crystal & symmetry & case & functional & result \\
\hline
rhombohedral cadmium mercury zinc telluride (CdHg₃Zn₃Te₇) & R3m, no. 160 & neutral Hg_{Zn} (site 2 of 3), 42-atom supercell, referenced to the pure elements & r²SCAN & formation energy 0.64 eV \\
tetragonal CuAl₃P₂Se₂ & P4̄m2, no. 115 & - & r²SCAN & calculated largest gap near EF 1.197 eV; calculated HOMO-LUMO energy gap ΔEHL 1.197 eV \\